Simulation summary

crystal, symmetry, case, theory, result
Cd1 Mg1 S1 Se1, #156, -, PBE, calculated min. direct gap 1.310 eV
Mo1 W7, #12, -, PBE, shortest Mo–neighbor distance in the first coordination shell 2.754 angstrom; longest Mo–X distance (X = first-shell neighbor) 2.756 angstrom
Ge3 O9 Sb2, -, "2D slab, in-plane uniaxial ε = +1.5%, ⊥ shortest lattice translation", PBE0@PBE, electron affinity χ 1.44 eV
Al1 In1 N5 Sc3, #160, uniaxial strain ∥ [1-100]: -2%, PBE, direction-averaged hole mass mh (harmonic mean) 0.564 m_e; strain-induced change in total energy 4.765 meV atom⁻¹; applied uniaxial stress (σ > 0 for tension) -6.761 GPa
N1 Ti1, -, +3.6% biaxial strain parallel to (001), PBE, wavenumber of the lowest-lying optical phonon at the Brillouin zone centre (negative if imaginary) 397.7 cm-1
Br3 Cl3 Cs2 Ge2, #115, -, PBEsol, average electron effective mass 0.10 m_e
Al2 Mo1 O6, #136, -, r2SCAN, compression modulus 234 GPa
F4 Li1 V1, #109, -, PBEsol, lattice constant a 6.508 angstrom; c-axis length 6.064 angstrom; ρ 3.462 g/cm³; mean nearest-neighbor separation 1.918 angstrom